When the reaction Ti(N(CH3)2)2Cl2* + SiH3* → Ti(N(CH3)2)2Cl* + SiH3Cl* on Si/Ti-terminated C54-TiSi2(131) (axes a < b < c) is calculated with rev-vdW-DF2, the r(Ti···Cl) of the scissile bond in the transition structure is 3.42 Å, the Cl···Si distance in the TS geometry (bond making) is 3.17 Å, the magnitude of the TS imaginary frequency with the slab atoms held fixed is 216 cm-1, the net adsorbate charge at the transition state from Bader analysis is -0.89 e and the ΔZPE‡ (forward) is -0.02 eV.